DFT results

Crystal	Symmetry	Theory	ΔH$_{f}$ [eV/atom]	lab value
Fe3VO6	Ibca	r²SCAN+U	-1.9	-
monoclinic Si6 Sn1	P2$_{1}$/m, monoclinic	r²SCAN	0.0	-
orthorhombic Cs4 Mg1 Sn8 Tl4	Immm, orthorhombic	r²SCAN	-0.2	-
triclinic Ag5 S4 Ti1	P-1, triclinic	r²SCAN+rVV10	-0.5	-
tetragonal Mn6 Nb1 W1	P4/mmm, tetragonal	r²SCAN	0.1	-
tetragonal Hg1 Li1 Pb2	P4mm, tetragonal	r²SCAN	-0.2	-
monoclinic Ba1 Mg3 O4	Cm, monoclinic	r²SCAN	-2.7	-
triclinic As2 Ge1 Sr5	P-1, triclinic	HSE	-1.0	-
orthorhombic In1 N3 Si1 Sn1	Pna2$_{1}$, orthorhombic	r²SCAN+rVV10	-0.5	-
KTiTe2	Cm	r²SCAN+rVV10	-1.0	-
CaCrC	P63/mmc	r²SCAN	0.2	-
tetragonal yttrium disilicide	-	r²SCAN	-0.6	-
rock-salt magnesium oxide	-	r²SCAN0	-3.0	formation enthalpy = -601.6 kJ/mol (298 K, microcrystal)
FeSc2RuTe6	F222	r²SCAN+rVV10	-0.6	-
orthorhombic Nb1 O5 Y2	Pnma, orthorhombic	r²SCAN	-3.4	-
orthorhombic Mo1 Si2 Ti1	Pbam, orthorhombic	r²SCAN	-0.5	-
hexagonal Fe1 In2 Se6 Si1	P6$_{3}$/mcm, hexagonal	r²SCAN+rVV10	-0.4	-
monoclinic Br2 Se4	C2, monoclinic	r²SCAN+rVV10	0.0	-
orthorhombic O5 Sr3 V1	Pnma, orthorhombic	r²SCAN+U	-2.9	-
trigonal Au1 Sb1 Se1 Te1	P3m1, trigonal	r²SCAN+rVV10	0.0	-
CoSnNbO6	P2	r²SCAN+U+rVV10	-2.1	-
orthorhombic Nb2 Pd1 Sn2	Pmna, orthorhombic	r²SCAN	-0.3	-
CuSnOF7	P1	r²SCAN+rVV10	-2.0	-
orthorhombic B1 Fe1 Mn1 O4	Pnma, orthorhombic	r²SCAN+U	-2.2	-